formula & symmetry & case & theory & density of states within about 0.2 eV of the Fermi energy [states/eV per atom] \\
\hline
Os2B3 & P63/mmc & - & HSE06 hybrid DFT & 0.121 \\
WIr & - & (110) film, about 8 Å thick ({100} on the underlying cubic axes) & WC & 0.914 \\
CuPd3Ba3 & - & (001)-oriented slab, about 15 Å thick (on the ordered crystal's own axes) & mBEEF & 0.303 \\
Zr2HfN & R-3m, #166 & (11-20) surface plane, 4.8 Å film & DFT-LDA & 1.117 \\
AlTi4Sb & - & (110)-oriented slab, about 10 Å thick (on the ordered crystal's own axes), with Ta for the outermost Ti & GGA-PBEsol & 1.166 \\
Ba5Sr4 & I4/mmm & (100) surface, 7.2 Å film & vdW-DF-cx & 0.727 \\
Nb5Pd4Au & P4/mmm & - & HISS & 0.617 \\
Zr2Co2Sn & Cmmm & (100) surface, 7.8 Å film & HSE06 hybrid DFT & 0.461 \\